Formula & System & Method & Remark & Result \\
\hline
aluminum on the silicon site near the interface of SiO$_2$ on polar-face Al$_{0.25}$Ga$_{0.75}$N & 1.3 Å into the amorphous SiO2 from interface 2, the N face, (000-1), of Al0.25Ga0.75N against SiO2, at a site bonded to 1 N + 3 O & HSE06 & one site in one model; this method missed its lab check; includes rebonding & defect level above the Al$_{0.25}$Ga$_{0.75}$N VBM for a change of charge from 0 to -1 with atoms frozen in the initial-state geometry 2.75 eV; relaxation energy after the vertical transition from charge 0 to -1 1.93 eV; mass-weighted displacement ΔQ between charge states 0 and -1 11.0 amu^½ Å \\
Ga vacancy near the interface of Si$_3$N$_4$ on the polar faces of Al$_{0.25}$Ga$_{0.75}$N & 5.8 Å into the Al0.25Ga0.75N from interface 1, the metal face, (0001), of Al0.25Ga0.75N against Si3N4, at a site bonded to 4 N & HSE06 & one site in one model; this method missed its lab check & defect level above the Al$_{0.25}$Ga$_{0.75}$N VBM for a change of charge from -1 to -2 with atoms frozen in the initial-state geometry 2.64 eV; relaxation energy after the vertical transition from charge -1 to -2 0.60 eV; defect level above the Al$_{0.25}$Ga$_{0.75}$N VBM for a change of charge from -2 to -1 with atoms frozen in the initial-state geometry 1.48 eV; relaxation energy after the vertical transition from charge -2 to -1 0.56 eV; mass-weighted displacement ΔQ between charge states -1 and -2 1.7 amu^½ Å \\